Computed values

DFT-r2SCAN predicts that CaNi₂In₉ (P6/mmm, hexagonal) has a reflectivity at 450 nm of 68 %, a reflectivity at 550 nm of 68 %, a reflectivity at 633 nm of 72 % and a reflectivity at 650 nm of 72 %.

DFT-r2SCAN predicts that Ca2ScZrAs4 (P2/m) has a reflectivity at 450 nm of 28 %, a reflectivity at 550 nm of 39 %, a reflectivity at 633 nm of 38 % and a reflectivity at 650 nm of 38 %.

DFT-r2SCAN gives MgPt2In2 (Pmmn) a reflectivity at 450 nm of 42 %, a reflectivity at 550 nm of 64 %, a reflectivity at 633 nm of 71 % and a reflectivity at 650 nm of 72 %.

DFT-r2SCAN predicts that MnNiIrGa (I-4m2) has a reflectivity at 450 nm of 58 %, a reflectivity at 550 nm of 61 %, a reflectivity at 633 nm of 62 % and a reflectivity at 650 nm of 61 %.